Task: estimate the PBEsol result for a sheet of C (remark: without LO-TO splitting).
Answer: top zone-centre optical mode 1578 1/cm

Task: estimate the PBE result for Pt2Bi (P4/nmm) (+0.5% biaxial strain in the (100) plane).
Answer: density of states within about 0.2 eV of the Fermi energy 0.504 states/eV per atom, energy difference ΔE with respect to the unstrained lattice 0.169 meV atom⁻¹ and average in-plane stress (σ_xx + σ_yy)/2 (tensile > 0) 0.224 GPa

Task: estimate the PBEsol result for Hf₂ZrAl (Pmm2) (under biaxial strain of -1.6% in the (010) plane).
Answer: cell volume per atom 19.9 Å3/atom

Task: estimate the PET-MAD-S 1.6 (machine-learned potential) result for Li3SI (R3) (remark: without LO-TO splitting).
Answer: top zone-centre optical mode 461 1/cm

Task: estimate the rev-vdW-DF2 result for FeSe (Cmme) (+1.5% biaxial strain in the (001) plane).
Answer: density of states within about 0.4 eV of the Fermi energy 0.651 states/eV per atom, largest local magnetic moment (spin contribution) 1.446 μ_B, energy difference ΔE with respect to the unstrained lattice 2.530 meV atom⁻¹ and average in-plane stress (σ_xx + σ_yy)/2 (tensile > 0) 1.461 GPa

Task: estimate the PBE result for a two-dimensional (2D) nanosheet of SnSc₂Se₄ (remark: doubtful).
Answer: electron affinity χ 4.94 eV

Task: estimate the PBE+D3(BJ) result for AgGaSeTe (R3m) (remark: doubtful).
Answer: unit-cell parameter c 25.45 angstrom and ⟨d_NN⟩ (Ag site, 4-fold coordination) 2.729 angstrom

Q: What does CHGNet 0.3.0 (machine-learned potential) give for Hg₅S₃SeTe (R3m) (under biaxial strain of -4.5% in the (0001) plane)?
A: The cell volume per atom is 28.3 Å3/atom.